Simulation summary

When MgZnO2 (space group 26, Pmc2₁) with an Ce concentration of 6.6×10²⁰ cm⁻³ on Mg sites (3.12% of them) (ordered alloy, periodic array of neutral dopants, at the undoped r2SCAN lattice, no spin-orbit coupling) is calculated with LAK on r²SCAN geometries (remark: not checked against measurements), the mean energy of the minority-spin Ce f level in the conduction band (above the valence band edge) is 5.50 eV, the bottom of the minority-spin Ce f level in the conduction band (above the valence band edge) is 4.82 eV, the top of the minority-spin Ce f level in the conduction band (above the valence band edge) is 6.51 eV, the filling of the minority-spin Ce f level in the conduction band is 0.0 % and the share on Ce of the minority-spin Ce f level in the conduction band is 76 %.